At the r²SCAN level, As6Mg4SbV [Cm] shows a mean distance d_avg of the 4 nearest atoms from the Sb site of 2.584 Å.